Calculated properties

Calculations on Ta7Mo (I4/mmm) (+0.5% biaxial strain in the (001) plane) with DFT (r2SCAN) yield a strain normal to the (001) plane of -0.603 %. Calculations on FeCo2PtN (P4/mmm) (-1% biaxial strain in the (001) plane) with DFT-PBEsol yield a strain normal to the (001) plane of 0.750 %. With DFT-PBEsol, we obtain for Ru2Co11NiZn2 (I4/mmm) (-1% biaxial strain in the (001) plane) a strain normal to the (001) plane of 1.226 %. Calculations on Ga₃Al₂As₅ (I-4m2, #119) ((001)-plane biaxial strain: -1%) with DFT (r2SCAN) yield a strain normal to the (001) plane of 0.898 %. With DFT-PBEsol, we obtain for Co4Ni3Ga (I4/mmm) (+1% biaxial strain in the (001) plane) a strain normal to the (001) plane of -1.213 %. Calculations on MoPd₈ (I4/mmm, #139) ((001)-plane biaxial strain: -1.5%) with DFT (r2SCAN) yield a strain normal to the (001) plane of 1.992 %. With DFT-PBEsol, we obtain for MnPdNiGa (I-4m2, #119) ((001)-plane biaxial strain: +2%) a strain normal to the (001) plane of -2.710 %. With hybrid DFT (HSE06), we obtain for KAlSe₂ (I4/mcm, #140) ((001)-plane biaxial strain: -1.2%) a strain normal to the (001) plane of 0.233 %.